Computed values

## CaPt3O6 (space group Immm)
r2SCAN results
thermal-conductivity-weighted median phonon mean free path at 300 K from r2SCAN BTE calculations: 41.8 nm
Γ_4ph/Γ_total of heat-carrying phonons at 300 K (r2SCAN, BTE): 4.2 %
κ_lat/α_linear (r2SCAN, 300 K): 2.83 MW/m

## SnNaKSi₃As₆ (space group P1̄)
r2SCAN results
thermal-conductivity-weighted median phonon mean free path at 300 K from r2SCAN BTE calculations: 4.2 nm
Γ_4ph/Γ_total of heat-carrying phonons at 300 K (r2SCAN, BTE): 20.1 %

## pyrite-type NiSe2 (space group Pa-3)
r2SCAN results
thermal-conductivity-weighted median phonon mean free path at 300 K from r2SCAN BTE calculations: 21.9 nm
Γ_4ph/Γ_total of heat-carrying phonons at 300 K (r2SCAN, BTE): 11.3 %
relative increase in r²SCAN κ_lat at T = 300 K on removing phonon-isotope scattering: 8.9 %

## wurtzite manganese selenide
r2SCAN results
thermal-conductivity-weighted median phonon mean free path at 300 K from r2SCAN BTE calculations: 94.2 nm
Γ_4ph/Γ_total of heat-carrying phonons at 300 K (r2SCAN, BTE): 28.9 %

## CoCaN (space group P4₂/mmc)
r2SCAN results
thermal-conductivity-weighted median phonon mean free path at 300 K from r2SCAN BTE calculations: 25.7 nm
Γ_4ph/Γ_total of heat-carrying phonons at 300 K (r2SCAN, BTE): 5.6 %

## K2Ca6Si4O15 (space group P2/c)
r2SCAN results
thermal-conductivity-weighted median phonon mean free path at 300 K from r2SCAN BTE calculations: 18.6 nm
Γ_4ph/Γ_total of heat-carrying phonons at 300 K (r2SCAN, BTE): 8.0 %

## VTe4 (space group P4/mcc)
r²SCAN+rVV10 results
thermal-conductivity-weighted median phonon mean free path at 300 K from r2SCAN BTE calculations: 52.7 nm
Γ_4ph/Γ_total of heat-carrying phonons at 300 K (r2SCAN, BTE): 5.0 %

## Be2NiO3 (space group Cmc21)
r2SCAN results
thermal-conductivity-weighted median phonon mean free path at 300 K from r2SCAN BTE calculations: 87.0 nm
Γ_4ph/Γ_total of heat-carrying phonons at 300 K (r2SCAN, BTE): 12.3 %